DFT results

formula & space group & case & method & remark & result \\
\hline
LaCmBr$_3$Cl$_3$ & P$\bar{6}$, no. 174 & uniaxial [11$\bar{2}$0] strain of +1.5% & r2SCAN+SOC & - & theoretical band gap E$_g$ 3.26 eV \\
Co$_4$RhRuSc$_2$C$_2$ & I4/mmm, no. 139 & - & PET-OMat-S (machine-learned potential) & - & elastic stiffness c44 85.87 GPa; Poisson's ratio (Hill) 0.293; v$_L$ (polycrystal) 6.605 km/s; shear sound speed (polycrystalline) 3.571 km/s; θ$_D$ from elastic constants 519.1 K \\
MoTaSnS$_6$ & P3m1, no. 156 & 3 GPa & r2SCAN+rVV10 & - & length of lattice vector a 3.405 Å; unit-cell parameter c 16.92 Å; density 5.746 g/cm³; average nearest-neighbour interatomic distance 2.470 Å; minimum first-shell coordination distance d$_{min}$ of S 2.439 Å; longest center-to-vertex distance in the S coordination polyhedron 2.501 Å \\
Ir$_7$Zr & Fm$\bar{3}$m, no. 225 & uniaxial [110] strain of -1% & DFT-PBEsol & - & near-Fermi-level density of states (DOS, window half-width ≈ 0.2 eV) 0.727 states/eV per atom; elastic strain energy 2.541 meV/atom; longitudinal stress in uniaxial tension (+) or compression (−) -5.613 GPa \\
Pt$_2$HfSSe$_5$ & P3m1, no. 156 & - & DFT-HSE06 & doubtful: it includes the strain energy of another functional's geometry & formation energy from the elements -0.82 eV/atom \\
Sc$_3$SiSe$_2$ & C2/m, no. 12 & ordered variant in Immm & MACE-MPA-0 (machine-learned potential) & - & mean atomic volume 20.5 Å3/atom \\
CdI2-type silicon(IV) sulfide & - & shear strain of +2.25% between the [0001] and [11$\bar{2}$0] directions & rMS-RPBEl & doubtful & hole effective mass (harmonic mean over directions) 0.518 m_e \\
TaZrSTe$_3$ & P3m1, no. 156 & biaxially strained by -3% in the (0001) plane & r2SCAN+D3(BJ) & - & theoretical band gap E$_g$ 0.00 eV \\
GaZnCuIr & I$\bar{4}$m2, no. 119 & - & TASK & - & near-Fermi-level density of states (DOS, window half-width ≈ 0.2 eV) 0.272 states/eV per atom; mean Fermi velocity ⟨v$_F$⟩ 8.196 10⁵ m/s \\
Tl$_2$PdF$_6$ & P$\bar{3}$m1, no. 164 & - & DFT-HSE06 & - & theoretical E$_g$ (direct) 2.939 eV \\
GaSCl & Amm2 & -0.75% biaxial strain in the (001) plane & SCAN+rVV10 & - & mean atomic volume 25.1 Å3/atom \\
Li5MnPt6 & Immm & no spin & AM05 & doubtful: it includes the strain energy of another functional's geometry & total energy relative to the ferromagnetically initialized calculation 901.9 meV per Mn atom \\